[r2SCAN meta-GGA] trigonal Co₃WN₅ (P3m1): calculated density = 7.60 g/cm3, formation energy ΔEcp relative to the most competing phases = 213 meV/atom, cohesion energy = 5.07 eV per atom, density of states at the Fermi energy = 0.36 per eV per atom
[r2SCAN meta-GGA] tetragonal Mg₂MnWN₄ (I4/mmm): atomic volume = 10 Å3/atom
[r2SCAN+rVV10] tetragonal AgAl₂SbSe₂(001) (I-4m2): surface energy = 0.4 J m-2
[r2SCAN+rVV10] CBi (P21): atomic volume = 22 Å3/atom